Simulation summary

BEEF-vdW predicts that the (100) YbAu₃ surface (space group Pmmn, #59) (4.9-Å-thick slab) has a work function of 4.55 eV.
r2SCAN predicts that a (101) film of CaCoSb2 (about 8 Å thick (on the ordered crystal's own axes), with Sn for the outermost Sb) has a work function of 3.89 eV.